Calculated properties

the aqueous reaction Si(OH)2(NH2)(NHSiH3) + H2O2 → SiH3(NH2) + Si(OH)2(NH2)(OOH), undissociated molecules at 1 mol/L in pure water, no explicit solvent
functional: ωB97M-V/C-PCM//B3LYP-D4
remark: checked against only a few measurements
free-energy change ΔG from reactants to products at 25 °C: -22.9 kJ/mol